Task: estimate the rev-vdW-DF2 result for a free-standing 2D crystal of SnGeS2 [#26] (3L) (remark: doubtful).
Answer: ionization potential 5.17 eV